Computed values

tungsten sulfide (WS2), point defect S(W)^{×} in a sheet, supercell of 36 atoms; DFT (PBE); height between the outermost atoms 3.168 Å; mean outward shift of the defect site's first shell of neighbours 0.065 Å; largest shift of a host atom 0.108 Å
calcium fluoride (CaF2), (010)-oriented film, thickness ~7 Å, H replacing the outermost F atoms; DFT (PBEsol); height between the outermost atoms 6.132 Å; distance from a replaced site to the nearest atom of the rest of the film 2.255 Å